1. RuF adsorbed on Ru(0001) with a precoverage of 9.8 NH nm⁻², 1.02 nm² surface supercell: rev-vdW-DF2 Bader net charge Q<sub>ads</sub> -0.08 e, ΔΦ (after minus before adsorption) 0.76 eV, highest adsorbate normal-mode frequency (harmonic approximation) 516 cm^-1
2. MoOCl<sub>4</sub> on Mo(110) with 5.3 preadsorbed H atoms per nm², 1.12 nm² surface supercell: rev-vdW-DF2 (remark: an adsorbed state may be short-lived; it may split as it lands) Bader net charge Q<sub>ads</sub> -2.17 e, ΔΦ (after minus before adsorption) 0.57 eV, highest adsorbate normal-mode frequency (harmonic approximation) 481 cm^-1